Calculated properties

Compound	System	Functional	Remark	Result
(110)-oriented silicon in which every top surface atom carries one H atom	etch step (*Si)(*SiH)SiF2 + H2O(g) → (*SiH)SiF2(OH) + *SiH (H2O breaking the Si-Si back bond; once the site has reacted with 1 HF), 1.25 nm² cell	RPBE//r2SCAN+rVV10	r2SCAN+rVV10 missed its lab check on barriers; a higher saddle may lie on the way	E(TS) − E(adsorbed reactants) 0.97 eV; barrier height relative to the separated reactants 0.98 eV; reverse activation barrier 2.35 eV
a-SiO2 slab with 4.1 surface OH per nm²	reaction O-H* + Ru(EtCp)(NC4H4) → O-Ru(EtCp)* + pyrrole (Ru(EtCp)(NC4H4) = (ethylcyclopentadienyl)(pyrrolyl)ruthenium), 1.45 nm² cell	optB88-vdW//r2SCAN+rVV10	r2SCAN+rVV10 missed its lab check on barriers; a lower path may exist; one patch of a glass that a learned potential made; the slab has a lower form	E_TS − E_IS, with the adsorbed state as initial state (IS) 0.98 eV; TS energy relative to separated reactants -0.78 eV
non-crystalline Si3N4 with 4.3 surface NH2 and 4.3 surface NH per square nanometer	reaction butanal → C4H8O* (in which the surface's Si-N bond parts), 1.16 nm² cell	rev-vdW-DF2//r2SCAN+rVV10	r2SCAN+rVV10 missed its lab check on barriers; its edge-sharing tetrahedra may be unusually reactive; one patch of a glass that a learned potential made; the slab has a lower form	E_TS − E_IS, with the adsorbed state as initial state (IS) 0.74 eV; TS energy relative to separated reactants 0.12 eV